Simulation summary

According to r2SCAN meta-GGA, Hg on Zr's site in monoclinic ZrO2 (space group P21/c) (charge -2) (remark: such values missed their lab check, which had only other elements) has a Zr 3d BE(defective) − BE(pristine), initial state only, 2-atom mean for the lower-valued of 2 kinds of site at 3.4 Å from the defect centre of -0.46 eV, an initial-state Zr 3d core-level binding energy shift relative to the pristine crystal for an atom 3.4 Å from the defect center (higher value of 2 inequivalent site types at that distance) of -0.35 eV, an initial-state Zr 3d ΔBE referenced to the defect-free host (1 atom, distance to defect center 3.5 Å, algebraic minimum over 2 nonequivalent sites at that distance) of -0.50 eV, a zirconium 3d initial-state chemical shift in binding energy, referenced to the perfect lattice and averaged over the 3 atoms in the higher-valued of 2 distinct sets lying 3.5 Å from the centre of the defect of -0.37 eV and a Zr 3d EB(defective) − EB(pristine) in the initial-state picture for an atom 3.9 Å from the defect centre of -0.53 eV.
According to r2SCAN meta-GGA, an oxygen vacancy in zircon-type ZrSiO4 (charge state +2) (remark: such values missed their lab check, which had only other elements) has a Zr 3d EB(defective) − EB(pristine) in the initial-state picture for an atom 2.3 Å from the defect centre of 0.76 eV and a Zr 3d EB(defective) − EB(pristine) in the initial-state picture for an atom 2.4 Å from the defect centre of 0.76 eV.
At the r2SCAN meta-GGA level, Si on Hf's site next to a vacancy of O in HfZrO4 (space group Pc) (polar orthorhombic phase, Hf and Zr in alternate (001) planes, charge 0, on the O site with 2 Hf at 2.04 to 2.13 Å and 1 Zr at 2.17 Å) (remark: such values missed their lab check, which had only other elements) shows a Zr 3d EB(defective) − EB(pristine) in the initial-state picture for an atom 3.3 Å from the defect centre of 0.19 eV and a Zr 3d EB(defective) − EB(pristine) in the initial-state picture for an atom 3.4 Å from the defect centre of 0.24 eV.